Relaxed structures from a DFT study of the aqueous cleavage of the Si-N bond of SiCl(OH)2-NHSiH3 (a cluster model of nitride with leftover Cl) by HF2⁻; 3 further explicit waters

They can include metastable forms and fragments. Learned potentials proposed many of the starting structures.

The reactants' complex (1 Cl, 2 F, 13 H, 1 N, 5 O and 2 Si atoms, charge -1, singlet), relaxed in B3LYP-D4 in a continuum of water:
24
pbc="F F F"
O 1.39 -0.111 -1.294
Si 0.032 0.767 -1.163
O -1.3 -0.025 -0.69
Cl 0.434 2.241 0.292
N -0.341 1.478 -2.659
Si -1.898 1.726 -3.39
F 2.541 -1.095 0.798
F 2.469 0.003 2.834
O 0.747 -3.055 1.108
O -1.315 -1.282 1.606
O -0.152 0.395 3.48
H 1.85 -0.454 -0.478
H -1.328 -0.486 0.207
H 0.449 1.859 -3.181
H -2.521 0.452 -3.832
H -2.838 2.379 -2.444
H -1.697 2.599 -4.571
H 2.51 -0.485 1.906
H 1.455 -2.383 0.956
H 0.625 -3.489 0.25
H -0.62 -1.969 1.458
H -0.931 -0.68 2.288
H -0.366 1.311 3.245
H 0.804 0.301 3.273

The products' complex (1 Cl, 2 F, 13 H, 1 N, 5 O and 2 Si atoms, charge -1, singlet), relaxed in B3LYP-D4 in a continuum of water:
24
pbc="F F F"
O -0.944 0.749 -0.681
Si -1.028 1.835 0.558
O -0.024 3.137 0.695
Cl -2.424 3.223 -0.92
N -0.478 -2.057 0.929
Si -1.602 -2.389 -0.36
F -2.324 1.764 1.525
F -0.093 0.895 1.557
O 2.146 -2.324 0.004
O 2.669 2.343 -0.099
O 1.718 0.049 -1.394
H -1.452 0.993 -1.47
H -0.307 3.915 0.19
H -0.372 -1.075 1.196
H -2.902 -1.676 -0.249
H -1.866 -3.849 -0.313
H -0.993 -2.053 -1.668
H 2.738 -2.209 0.763
H 2.402 1.512 -0.557
H 1.225 -2.309 0.39
H 1.934 -0.78 -0.908
H 1.824 2.705 0.229
H 0.773 0.209 -1.195
H -0.622 -2.607 1.778

An intermediate (1 Cl, 2 F, 13 H, 1 N, 5 O and 2 Si atoms, charge -1, singlet), relaxed in B3LYP-D4 in a continuum of water:
24
pbc="F F F"
O 0.063 2.749 -0.703
Si -0.266 1.814 0.626
O -1.645 0.989 0.862
Cl -1.199 3.692 1.675
N 0.698 0.384 -0.226
Si 2.313 0.764 -0.927
F 0.823 1.771 1.844
F -2.34 -1.201 -0.198
O 1.084 -1.759 1.666
O -1.212 -3.114 1.099
O -0.928 -0.833 -2.327
H -0.24 3.667 -0.637
H -1.853 0.099 0.43
H 0.801 -0.393 0.464
H 2.111 1.23 -2.311
H 2.975 1.787 -0.096
H 3.098 -0.491 -0.917
H 0.119 -0.01 -0.998
H 0.998 -1.424 2.571
H 0.265 -2.297 1.513
H -1.063 -3.844 0.48
H -1.675 -2.404 0.566
H -1.564 -1.013 -1.579
H -1.363 -0.163 -2.875

An intermediate (1 Cl, 2 F, 13 H, 1 N, 5 O and 2 Si atoms, charge -1, singlet), relaxed in B3LYP-D4 in a continuum of water:
24
pbc="F F F"
O 0.958 -0.543 1.045
Si 0.429 1.038 1.09
O 1.497 2.158 0.465
Cl 1.523 1.335 3.161
N -1.073 1.435 1.831
Si -2.636 1.412 1.091
F -0.393 0.898 -0.462
F -0.25 -2.406 -2.664
O 2.992 -0.87 -0.777
O 0.946 -0.345 -2.47
O -0.851 -2.331 0.031
H 0.314 -1.173 0.629
H 1.331 2.343 -0.472
H -1.049 1.632 2.828
H -3.62 1.724 2.162
H -2.802 2.423 0.015
H -2.994 0.087 0.518
H 0.282 -1.508 -2.609
H 3.289 -1.792 -0.785
H 2.361 -0.806 -0.018
H 0.409 0.182 -1.835
H 1.774 -0.555 -1.957
H -0.715 -2.425 -0.935
H -1.721 -1.911 0.118
